Within MACE-MPA-0 (machine-learned potential), Ga2AlP2N (space group No. 44) is found to have a G_H of 49.28 GPa, a polycrystalline Young's modulus (Hill) of 126.2 GPa, a Hill-averaged Poisson ratio of 0.280, an empirical Vickers hardness estimate of 7.442 GPa, a longitudinal wave velocity of the polycrystalline aggregate of 6.386 km s⁻¹ and an aggregate shear-wave velocity V_S of 3.529 km s⁻¹.
MgSc2O (space group No. 160) was studied in MACE-MPA-0 (machine-learned potential), where its G_H equals 34.36 GPa, its polycrystalline Young's modulus (Hill) equals 90.33 GPa, its stiffness matrix element C11 equals 167.4 GPa, its stiffness matrix element C12 equals 73.61 GPa, its stiffness matrix element C13 equals 32.78 GPa and its stiffness matrix element C33 equals 132.2 GPa.